At the PBE+D3 level, Sn2Ge2S5Se3 (Cm, monoclinic) (remark: doubtful: it includes the strain energy of another functional's geometry) shows a mixing energy relative to Sn4S5Se3 and Ge4S5Se3 in the Cm structure of 9.442 meV atom⁻¹.